Computed values

DFT (PBEsol) predicts that tetragonal ordered Si$_{0.5}$Ge$_{0.5}$S$_{2}$ (I-4, tetragonal) (superlattice with a 1 + 1 repeat) has an elastic Debye temperature of 283.1 K.

SevenNet-0 (machine-learned potential) gives orthorhombic CoPt$_{2}$W (Ama2, orthorhombic) an elastic Debye temperature of 242.4 K.

HSE06 hybrid DFT predicts that VPdPt (Pmmm) (1 + 1 superlattice) has an elastic Debye temperature of 368.1 K.

HSE06 hybrid DFT gives TiNbAl2 (P4/mmm) (3 + 3 superlattice) (remark: doubtful) an elastic Debye temperature of 529.0 K.

MACE-MPA-0 (machine-learned potential) predicts that orthorhombic MnO$_{4}$W (Cmcm, orthorhombic) (remark: not the ground state) has an elastic Debye temperature of 279.6 K.

PET-OMat-S (machine-learned potential) gives orthorhombic CoIr$_{2}$Ta (Ama2, orthorhombic) an elastic Debye temperature of 379.9 K.

PET-OMat-S (machine-learned potential) gives MnGaB (C2/m) an elastic Debye temperature of 527.5 K.

DFT (PBEsol) predicts that Li2Lu2Pd2SiGe (P3m1) (3 + 3 superlattice) has an elastic Debye temperature of 307.3 K.

PET-MAD-S 1.6 (machine-learned potential) predicts that rhombohedral Ge$_{2}$Ta$_{3}$Ti$_{3}$ (R32, rhombohedral) (superlattice with a 1 + 1 repeat) has an elastic Debye temperature of 321.5 K.

DFT (PBEsol) gives tetragonal KNaTe (P4/nmm, tetragonal) an elastic Debye temperature of 182.5 K.

MACE-MPA-0 (machine-learned potential) predicts that monoclinic F$_{6}$FeNa$_{2}$Zn (C2/m, monoclinic) (superlattice with a 1 + 1 repeat) has an elastic Debye temperature of 331.7 K.

EAM (force field) predicts that orthorhombic AlCoPtTa (Pmma, orthorhombic) has an elastic Debye temperature of 270.2 K.

MACE-MPA-0 (machine-learned potential) predicts that triclinic ordered ZnSi$_{0.5}$Ge$_{0.5}$PSb (P1, triclinic) (superlattice with a 1 + 1 repeat) has an elastic Debye temperature of 282.9 K.

MACE-MPA-0 (machine-learned potential) predicts that orthorhombic CuLiO$_{2}$Sr (Imma, orthorhombic) (superlattice with a 1 + 1 repeat) has an elastic Debye temperature of 370.5 K.

SevenNet-0 (machine-learned potential) gives Cu6InSn (P-6m2) (1 + 1 superlattice) an elastic Debye temperature of 193.0 K.

DFT-LDA gives trigonal Ag$_{2}$AuIn (P3m1, trigonal) an elastic Debye temperature of 199.6 K.